{"formula": "BiSn5U2 (112)", "sg": "Pmmm, No. 47", "xc": "RPBE", "ΔE_H (RPBE) [eV]": 0.40, "RPBE-calculated adsorption energy E_ads for CO [eV]": -0.81, "ΔE_H* − ΔE_CO* from RPBE [eV]": 1.21}
{"formula": "BiNiLa", "sg": "P63/mmc, No. 194", "xc": "PBE", "atomic volume [Å^3/atom]": 25.3}
{"formula": "RhU2C2", "sg": "I4/mmm, No. 139", "xc": "r2SCAN", "elongation ratio of the Wulff shape": 1.19, "equilibrium morphology flatness": 1, "Wulff area fraction of the main facet family [%]": 27, "⟨γ⟩_Wulff [J/m²]": 1.76, "formation energy E_f of 5 nm NPs [eV/atom]": -0.215, "degree of sphericity of the equilibrium crystal habit": 0.94}
{"formula": "Pt3Ti", "sg": "C2/m, No. 12", "xc": "r2SCAN", "E_form [eV/atom]": -0.87}
{"formula": "NiMnP", "sg": "Pnma, No. 62", "xc": "r2SCAN", "atomic volume [Å^3/atom]": 11.9}
{"formula": "LaMgVO5", "sg": "P21/c", "xc": "r2SCAN", "atomic volume [Å^3/atom]": 14.2}
{"formula": "YAsO3", "sg": "P21/c", "xc": "r2SCAN+rVV10", "density [g/cm³]": 4.87, "formation energy with respect to competing phases [meV per atom]": 32, "cohesive energy [eV/atom]": 5.87}
{"formula": "SnHfRh2", "sg": "I4/mmm, No. 139", "xc": "r2SCAN", "net magnetization [μ_B/atom]": 0.00}
{"formula": "Si: silicon with 1 C, 1 P and 1 H added, and 1 Si removed, in charge state +2, structure 6e0808", "xc": "r2SCAN", "E − E_initial [eV]": 0.01}
{"formula": "SiC: 4H-SiC with 2 Cl and 1 H added, in charge state +2, structure ec2c7b", "xc": "PBEsol", "E − E_initial [eV]": -1.16}
{"formula": "Hg2Zr3H5 (001)", "sg": "P4/nmm, No. 129", "xc": "r2SCAN+rVV10", "E_surf [J/m²]": 0.78}
{"formula": "NeArAs4O6", "sg": "Cm, No. 8", "xc": "vdW-DF3-opt2", "formation energy with respect to competing phases [meV per atom]": 17}
{"formula": "Ir3Ru5B4", "sg": "R3m, No. 160", "xc": "r2SCAN", "E_form [eV/atom]": -0.20}
{"formula": "AlRh2Mg2", "sg": "I4/mmm, No. 139", "xc": "r2SCAN", "E_form [eV/atom]": -0.75}
{"formula": "Li3OCl", "sg": "P4/nmm, No. 129", "xc": "optB86b-vdW", "calculated energy gap [eV]": 4.76}
{"formula": "RhPb2", "sg": "I4/mcm", "case": "(101) surface", "xc": "PBE", "E_surf [J/m²]": 0.53}
{"formula": "Ni2HfSi2 (001)", "sg": "I4/mmm, No. 139", "xc": "RPBE", "ΔE_H (RPBE) [eV]": -0.40, "RPBE-calculated adsorption energy E_ads for CO [eV]": -1.70, "ΔE_H* − ΔE_CO* from RPBE [eV]": 1.30}
{"formula": "Ni16Dy6Si7", "sg": "R3m, No. 160", "xc": "r2SCAN", "remark": "4f moments left out", "net magnetization [μ_B/atom]": 0.00}
{"formula": "InCl (101)", "sg": "P4/nmm, No. 129", "xc": "r2SCAN+rVV10", "E_surf [J/m²]": 0.23}
{"formula": "NiCuF4", "sg": "Cmmm, No. 65", "xc": "r2SCAN", "atomic volume [Å^3/atom]": 11.4}
{"formula": "AlB2-type Ga2Ba", "xc": "PBE", "density [g/cm³]": 5.20, "cohesive energy [eV/atom]": 2.86, "N(E_F) [per eV per atom]": 0.71}
{"formula": "delafossite AlCuO2", "sg": "R-3m, No. 166", "xc": "r2SCAN", "density [g/cm³]": 5.14, "formation energy with respect to competing phases [meV per atom]": -30, "cohesive energy [eV/atom]": 5.58, "measured": "density 5.104 g/cm³ (rhombohedral, X-ray)"}
{"formula": "Al2LuGdO6", "sg": "Pmn21, No. 31", "xc": "r2SCAN", "E_form [eV/atom]": -3.59}
{"formula": "perovskite HfCaO3", "xc": "r2SCAN", "E_form [eV/atom]": -3.65, "measured": "formation enthalpy -433 kcal/mol (298 K)"}
{"formula": "Hf6Ti5N12", "sg": "R-3m", "xc": "r2SCAN", "net magnetization [μ_B/atom]": 0.00}
{"formula": "W2Tb2C3", "sg": "C2/m, No. 12", "xc": "r2SCAN", "atomic volume [Å^3/atom]": 14.9}
{"formula": "Pt2Rb", "sg": "Fd-3m, No. 227", "xc": "PBE", "atomic volume [Å^3/atom]": 21.1}
{"formula": "AgRhF4", "sg": "P21/c", "xc": "r2SCAN, with faces that PET-OMat relaxed and DFT didn't", "nanoparticle formation energy at a size of 5 nm, from slabs relaxed only with a machine-learned interatomic potential [eV/atom]": -1.556}
{"formula": "LaBN2", "sg": "Cmc21", "xc": "r2SCAN+rVV10", "E_form [eV/atom]": -1.56}
{"formula": "GaN with Zn impurities at 10^17 cm⁻³, grown at 980 °C under conditions corresponding to 0.8 on a scale from anion-poor (0) to anion-rich (1)", "xc": "r2SCAN", "300 K Fermi level [eV]": 0.225}
{"formula": "UO2Br2", "sg": "Cmce, No. 64", "xc": "HSE06", "calculated minimum direct energy gap [eV]": 3.43}
{"formula": "BN: monolayer hexagonal BN with 3 C and 1 O added, and 3 B removed, structure 39f06b", "xc": "PBEsol", "E − E_initial [eV]": -2.99}